## Ti5Sn3O (P63/mcm), neutral Sn-on-Ti antisite (8-fold site), 36-atom cell, from the pure elements
hybrid DFT (HSE06) results
remark: doubtful: it includes the strain energy of another functional's geometry
formation energy E_f: 2.75 eV

## In₃GaAs₃Sb (#1), point defect In_{Sb}×, 32-atom cell, chemical potentials of the pure elements
PET-OMat-S+D3(BJ) (machine-learned potential) results
formation energy E_f: 1.24 eV

## Al₆BP₇ (#160), point defect Vac_{Al}× (site 6 of 6), 56-atom cell, chemical potentials of the pure elements
r2SCAN+rVV10 results
remark: doubtful: it includes the strain energy of another functional's geometry
formation energy E_f: 4.84 eV

## YAu₈Al₄ (#2), point defect Y_{Au}× (next to 4 Al, 5 Au and 1 Y), 26-atom cell, chemical potentials of the pure elements
MACE-MPA-0 (machine-learned potential) results
formation energy E_f: -1.13 eV

## SiAs₂, point defect Vac_{Si}× (site 1 of 2) in a sheet, As-rich limit, 48-atom supercell
SevenNet-l3i5 (machine-learned potential) results
formation energy E_f: 1.13 eV

## HgZn₄S₃Te₂ (#8), point defect Vac_{Zn}× (next to 4 S), 30-atom cell, chemical potentials of the pure elements
DFT (r2SCAN) results
formation energy E_f: 3.38 eV

## La3CdAlS7 (P63), neutral Li interstitial, 24-atom cell, from the pure elements
hybrid DFT (HSE06) results
remark: doubtful: it includes the strain energy of another functional's geometry
formation energy E_f: 0.40 eV

## MgCu₅ (#216), point defect Mg_{Cu}× (6-fold site), Cu-rich limit, 48-atom supercell
DFT (PBEsol) results
formation energy E_f: 0.42 eV

## BaAgAl3 (I4mm), neutral Ba vacancy, 25-atom cell, from the pure elements
SevenNet-0 (machine-learned potential) results
formation energy E_f: 2.56 eV

## ScPtNiSn (#216), point defect Ni_{Sn}×, 32-atom cell, chemical potentials of the pure elements
hybrid DFT (HSE06) results
remark: doubtful: it includes the strain energy of another functional's geometry
formation energy E_f: 1.81 eV

## ScPt₃Al₂ (#194), point defect Vac_{Sc}×, 48-atom cell, chemical potentials of the pure elements
MACE-MPA-0 (machine-learned potential) results
formation energy E_f: 3.61 eV

## Cd₅Sn₃Se₈ (#166), point defect Vac_{Sn}×, 32-atom cell, chemical potentials of the pure elements
DFT (r2SCAN) results
formation energy E_f: 0.67 eV

## TiIr₂In (#139), point defect In_{Ti}×, 32-atom cell, chemical potentials of the pure elements
DFT (r2SCAN) results
formation energy E_f: 2.25 eV

## Fe₇Ni (#166), point defect Vac_{Ni}×, Fe-rich limit, 32-atom supercell
DFT (PBEsol) results
formation energy E_f: 2.33 eV

## Ag₃As₂O₈ (#2), point defect Liᵢ×, 26-atom cell, chemical potentials of the pure elements
DFT (r2SCAN) results
formation energy E_f: -3.89 eV

## BaGaGeH (#156), point defect Vac_{Ga}×, 36-atom cell, chemical potentials of the pure elements
r2SCAN+rVV10+SOC results
remark: doubtful: it includes the strain energy of another functional's geometry
formation energy E_f: 3.17 eV

## Li₂AgBiCl₆ (#146), point defect Vac_{Cl}× (site 1 of 2), 30-atom cell, chemical potentials of the pure elements
hybrid DFT (HSE06) results
formation energy E_f: 2.56 eV

## ZrWO₄ (#141), point defect Zrᵢ×, 24-atom cell, chemical potentials of the pure elements
PET-OMAD-S (machine-learned potential) results
remark: doubtful: a label or description may not fit the structure that was computed
formation energy E_f: 0.30 eV

## Nb3Co8Al (P3m1), neutral Nb vacancy (next to 12 Co and 4 Nb), 36-atom cell, from the pure elements
DFT (r2SCAN) results
formation energy E_f: 2.25 eV

## Y₄Ge₇ (#4), point defect Vac_{Ge}× (site 1 of 4), Y-rich limit, 44-atom supercell
DFT (r2SCAN) results
formation energy E_f: -1.20 eV

## MgCd2Zn5O8 (Pm), neutral O vacancy (site 2 of 8), 32-atom cell, from the pure elements
DFT (PBEsol) results
formation energy E_f: 3.97 eV

## TiTcPtAl (#216), point defect Ti_{Pt}×, 32-atom cell, chemical potentials of the pure elements
DFT (r2SCAN) results
formation energy E_f: 2.23 eV

## ScZnGa₅ (#123), point defect Vac_{Zn}×, 28-atom cell, chemical potentials of the pure elements
DFT (r2SCAN) results
formation energy E_f: -0.47 eV

## Sr₈AuAs₅ (#82), point defect Au_{As}× (site 1 of 2), 28-atom cell, chemical potentials of the pure elements
MACE-MPA-0+D3(BJ) (machine-learned potential) results
formation energy E_f: 1.36 eV

## Ag₂GaGeTe₄ (#82), point defect Vac_{Ga}×, 32-atom cell, chemical potentials of the pure elements
PET-OMat-S (machine-learned potential) results
formation energy E_f: 0.50 eV

## Rb₂KPdF₆ (#87), point defect Vac_{F}× (2-fold site), 30-atom cell, chemical potentials of the pure elements
r2SCAN-L results
remark: doubtful: it includes the strain energy of another functional's geometry
formation energy E_f: 2.76 eV

## Ru₂CuZn₉ (#123), point defect Ru_{Zn}× (site 4 of 4), 48-atom cell, chemical potentials of the pure elements
DFT (r2SCAN) results
formation energy E_f: 0.68 eV

## Sc₅O₂ (#2), point defect Vac_{Sc}× (site 3 of 3), Sc-rich limit, 28-atom supercell
DFT (PBEsol) results
formation energy E_f: 2.22 eV

## Mg₂ZnN₂ (#12), point defect Cuᵢ×, 40-atom cell, chemical potentials of the pure elements
PET-MAD-S 1.6 (machine-learned potential) results
formation energy E_f: 1.90 eV

## Zr2Se3Te, neutral Zr vacancy (next to 4 Se and 2 Te) in a sheet, 24-atom cell, from the pure elements
PET-OMat-S (machine-learned potential) results
formation energy E_f: 4.86 eV

## WMo₁₄Al (#123), point defect Vac_{Mo}× (site 1 of 5), 32-atom cell, chemical potentials of the pure elements
vdW-DF-C09 results
remark: doubtful: it includes the strain energy of another functional's geometry
formation energy E_f: 4.34 eV

## Ni₇Cu₂ (#162), point defect Ni_{Cu}×, Ni-rich limit, 27-atom supercell
SevenNet-l3i5 (machine-learned potential) results
formation energy E_f: 0.10 eV